Calculated properties

Formula	Case	Theory	Remark	In 3d core-level shift (CLS) from the mean In binding energy in the pristine film [eV]
a-InGaZnO4 (cooling rate 270 K/ps)	In atom (with a share of the trapped electrons; neighbours O at 1.99, 2.20 and 2.21 Å; nearest metal Zn at 2.53 Å; 4.02 Å from the defect) at interstitial H (charge -1; as a hydroxyl; nearest metals Zn at 2.1 Å, Ga at 2.3 Å, Ga at 2.5 Å, In at 2.9 Å and In at 3.2 Å)	HSE06 ΔSCF on r²SCAN geometries	not checked against measurements; a learned potential made the glass; metals trap two of the electrons, and in HSE06 such forms are almost never as stable as charge +1; includes a lasting rearrangement of the glass; without the cell's charged background, about 0.2 eV higher per unit of positive charge	-0.06